Calculated properties

| Crystal | Symmetry | Case | Method | Result |
|---|---|---|---|---|
| RuNi3Si8 | Cmmm | biaxial ε_∥ = +0.5%, (001) plane | PBEsol | maximum first-shell Ru–neighbour separation r_max 2.403 Å; ε_zz (z normal to the (001) plane) -0.465 % |
| RuAg | Cmmm | - | PBEsol | maximum first-shell Ru–neighbour separation r_max 2.772 Å |